Task: estimate the r2SCAN result for an O atom (bonded to 2 In, 1 Ga and 1 Zn; 3.13 Å from the defect) at an O vacancy (charge 0; the missing O was bonded to 2 In and 1 Ga; nearest metals Ga at 1.6 Å, In at 1.8 Å, In at 2.4 Å, Ga at 3.3 Å and Zn at 3.4 Å) in a-InGaZnO4 cooled at a rate of 3 × 10¹² K/s (remark: not checked against measurements; a learned potential made the glass; with the core hole its sign may differ).
Answer: initial-state O 1s core-level binding energy shift relative to the O average in the defect-free film 0.01 eV and initial-state contribution to the O 1s binding energy shift, referenced to the same atom with no defect present 0.05 eV